Calculated properties

Crystal  Space group  System  Theory  Remark  Result
YAgF4 (yttrium silver fluoride)  P4/mmm  -  r²SCAN  has imaginary modes  maximum imaginary frequency in the phonon spectrum (given as negative) -63 cm⁻¹; frequency of the highest phonon mode 453 cm⁻¹; highest zone-centre LO frequency 442 cm⁻¹
α-MnMoO4-type CrVO4  C2/m  calculated at 600 K  r²SCAN+U  -  lattice thermal conductivity κL 4.6 W m-1 K-1; lattice thermal conductivity κ_pure of isotopically pure material 4.6 W m-1 K-1; phonon thermal conductivity κph in grains of size 100 nm 3.5 W m-1 K-1; lattice contribution to the thermal diffusivity 1.4 mm²/s; heat capacity at constant volume (Cv) 3.17 MJ/(m³ K); specific-heat-weighted anharmonic phonon linewidth in percent of frequency 3.2
BaYInO4 (barium yttrium indium oxide)  P21/c  -  r²SCAN  -  one-dimensional rms displacement of Ba atoms at 298 K 0.089 Å; one-dimensional rms displacement of Y atoms at 298 K 0.070 Å; one-dimensional rms displacement of In atoms at 298 K 0.067 Å; one-dimensional rms displacement of O atoms at 298 K 0.093 Å
Ga2Al3O8 (gallium aluminum oxide)  C2/m  -  r²SCAN  -  one-dimensional rms displacement of Ga atoms at 298 K 0.063 Å; one-dimensional rms displacement of Al atoms at 298 K 0.063 Å; one-dimensional rms displacement of O atoms at 298 K 0.069 Å
BaSrAuBi  F-43m  -  r²SCAN  -  powder d_eff 39.6 pm/V; max. d_SHG (all polarizations parallel) 54.1 pm/V; refractive index 4.355; Miller δ 0.007 pm/V
Sr6ZrO8  Fm-3m  at 600 K  r²SCAN  -  cubic anharmonic force as a percentage of the harmonic force at classical thermal displacements 22; percent of heat-carrying phonon scattering due to four-phonon processes 10; coherence contribution to lattice thermal conductivity in percent 19
Ba3As2P  P-62m  free carriers (electrons)  HSE06 with spin–orbit coupling  -  maximum power factor divided by relaxation time at 600 K with a Seebeck coefficient magnitude of at least 100 μV/K 15 ×10¹⁰ W/(m K² s)
CdSc2S4  Fd-3m  -  r²SCAN  -  frequency of the highest phonon mode 391 cm⁻¹; highest zone-centre LO frequency 389 cm⁻¹; mean vibrational frequency 211 cm⁻¹; θD (from mean phonon frequency) 406 K; width of the largest phonon bandgap 0 cm⁻¹; phonon zero-point energy EZP 39.3 meV atom⁻¹